Simulation summary

## regular Si-Si bond + H, near the SiO₂/Si₀.₂₅Ge₀.₇₅(001) interface (Si₀.₂₅Ge₀.₇₅ relaxed), 0.7 Å into the Si0.25Ge0.75 from interface 2
HSE06 results
remark: one site in one model; the passivant doesn't stay bonded at the defect; the defect moves or rebonds away from this site; its rebonding leaves an atom further out short of a bond; not checked against measurements
binding energy (positive if bound) relative to interstitial H 8.6 Å into the Si0.25Ge0.75 (Fermi level at mid-gap of Si0.25Ge0.75): 0.43 eV
binding energy (positive if bound) relative to interstitial H 8.6 Å into the Si0.25Ge0.75 (Fermi level at the CBM of Si0.25Ge0.75): 0.43 eV

## In-Ga-Zn oxide (amorphous, 3:1:1 metal atomic ratio), O atom (bonded to 1 In and 3 Zn; 2.77 Å from the defect) at an O vacancy with one H 2.1 Å away (charge -1; as H on metal; the missing O was bonded to 1 In and 3 Zn; the metals nearest to the vacant site are Zn at 1.6 Å, Zn at 1.9 Å, In at 2.0 Å, Zn at 2.7 Å and Zn at 3.3 Å)
LAK on r²SCAN geometries results
remark: such values missed their lab check; a learned potential made the glass; it may ionize in a larger cell; metals trap two of the electrons, and in HSE06 such forms are almost never as stable as charge +1
quadrupole coupling C_Q of ¹⁷O: 2.55 MHz

## alpha-quartz SiO2 (space group P3221), Ga on Si's site next to Zr on Si's site, charge 0, spin 1/2, about C1 symmetry, nucleus: Si with 4 O at 1.61 to 1.63 Å, 3.21 Å from the atom with the most spin
DD-PBE0 on HSE06 geometries results
remark: HSE06, which gave the structure, may spread the hole too far; the isotropic part lacks core polarization
isotropic ²⁹Si hyperfine coupling a: 0.37 MHz
axial ²⁹Si hyperfine coupling b (A∥ = a + 2b): -0.44 MHz

## Al₃Sc (space group Pm3̄m), L12 structure, under a constant hydrostatic pressure of 8 GPa, in shear on (111) along [11-2], other stresses relaxed, stress and strain counted from the hydrostatic state
r2SCAN results
true shear stress (at 1.4% shear strain): 1.39 GPa
true shear stress (at 3.5% shear strain): 3.33 GPa
true shear stress (at 7% shear strain): 6.04 GPa
true shear stress (at 10.5% shear strain): 7.85 GPa
true shear stress (at 14% shear strain): 8.63 GPa
true shear stress (at 17.5% shear strain): 8.93 GPa

## AuAl₂ (space group Fm3̄m), iridium impurity atoms dissolved, rich limits set by the pure elements or spontaneous vacancies, ignoring other compounds
RPBE on r²SCAN geometries results
remark: the same calculation in r2SCAN missed its lab check
equilibrium activation energy of diffusion by Al vacancies, from its most stable site (Au-rich): 3.42 eV
equilibrium activation energy of diffusion by Al vacancies, from its most stable site (Al-rich): 5.92 eV

## ordered GeSe₀.₂₅S₀.₇₅ (space group P1̄), O_{Se} center, an ordered alloy
HSE06 results
distance from the O atom to its nearest neighbour, Ge (charge 0): 1.98 Å
displacement of the O atom from the lattice site (charge 0): 0.62 Å

## a-ZrO₂, reaction Zr-O + CH3OH → Zr-OCH3 + H-O of one molecule with one Zr-O bond, at one 2.02 Å bond picked for a low transition state, with the attacked Zr bonded to 6 O, and the leaving O to 3 Zr at angles of 130° and 132° to the bond
r²SCAN+rVV10 results
remark: not checked against measurements; a learned potential made the glass; other bonds change too; the search is unsure in glasses with a metal
energy of the molecule beside the bond before it reacts (relative to the free gas and the empty glass): 0.27 eV

## SrO (space group Fm3̄m), mode I cleavage on (211), cut between atomic planes 1.05 Å apart, with Sr and O outermost on both sides
r²SCAN+rVV10 on r²SCAN geometries results
remark: not checked against measurements
rigid work of separation (both faces together, unrelaxed): 5.33 J/m²
peak traction (in rigid separation, estimated at r2SCAN's peak opening): 23.9 GPa

## TiB₂ (space group P6/mmm), cadmium impurity atoms dissolved, rich limits set by the pure elements or spontaneous vacancies, ignoring other compounds
RPBE on r²SCAN geometries results
remark: not checked against measurements; may not be converged with the cell's size; this route is in doubt
equilibrium activation energy of diffusion as an interstitial, from its most stable site (Ti-rich): 8.71 eV
equilibrium activation energy of diffusion as an interstitial, from its most stable site (B-rich): 11.81 eV

## (0001) surface of fluorinated α-Al₂O₃, 15.3 F atoms/nm², ligand transfer F* + CH3COCl → Cl* + CH3COF, which hands Cl to a top Al atom (originally bonded to 3 O and 3 F), 1.37 nm² cell
ωB97M-V//r²SCAN+rVV10 results
remark: r2SCAN+rVV10 missed its lab check on barriers; a higher saddle may lie on the way; a surface atom is also pulled from its site; the products lie above the transition state; the saddle covers only part of the step
activation barrier (from the adsorbed state): 1.63 eV
transition-state energy (relative to the separated reactants): 1.33 eV

## clean (010)-oriented NiSi surface (Pnma convention, b shorter than a and c), surface Ni atom (bonded to 4 Si, and to C and Al of the adsorbate; 0.3 Å above the adsorbate-free surface's top heavy atom) beside intact adsorbed AlMe2(OiPr), coverage 0.44 per nm²
RPBE ΔSCF on r²SCAN+rVV10 geometries results
remark: its lab check passed, but had no case like this; the thin slab distorts; the surface is metastable, as it has a lower form; its calibration, in a metal, may not carry over; at best metastable, as a reacted form is lower
core-level Ni 2p3/2 binding energy (from the Fermi level, calibrated to one measured line): 852.87 eV

## Mg_Al at the Σ3 (111)[11̄0] STGB in CsCl-type RuAl, one solute atom per 0.62 nm²
r2SCAN results
remark: not checked against measurements
segregation energy from a substitutional site in bulk RuAl (negative if bound) (most stable site): -1.07 eV